Computed values

Compound	Symmetry	System	Functional	Remark	Result
Ag₂HgGeSe₃Te	Cm, monoclinic	-	r2SCAN	-	lattice parameter a 8.627 Å; unit-cell edge length b 8.459 Å; lattice parameter c 7.414 Å; density 6.361 g cm⁻³; mean nearest-neighbour (NN) spacing 2.521 Å; β (conventional cell) 124.6 deg
In3GaP3Sb	Cm	-3% uniaxial strain along [010]	PET-OMAD-S (machine-learned potential)	-	volume 25.6 A^3/atom
ScCu₂Zn	P4/mmm, tetragonal	P4/mmm atomic arrangement with 67% mixed pairs	PBEsol	-	average DOS within approximately ±0.4 eV of the Fermi level 0.689 states/eV per atom; energy relative to the ordered Fm3̄m structure 159.6 meV per atom
LiFeS2	I-42d	-	AK13	-	calculated band gap 1.41 eV
TiCrN	P4/nmm, tetragonal	-	PBEsol	-	B_0 278 GPa
tin sesquiselenide (Sn₂Se₃)	R3̄m, rhombohedral	-	rVV10	without LO-TO splitting	highest phonon wavenumber at q = 0 (without LO–TO splitting) 216 cm⁻¹
KLaO₂	P6₃/mmc, hexagonal	under an applied pressure of 10 GPa	PBEsol+D3(BJ)	-	polycrystalline shear modulus in the Voigt-Reuss-Hill approximation 51.36 GPa; VRH-averaged elastic modulus E 135.5 GPa; C11 230.0 GPa; C12 112.0 GPa; C13 82.16 GPa
Ag4Ni5	I4/mmm	-	LDA	-	net magnetic moment μ 0.27 μ_B/atom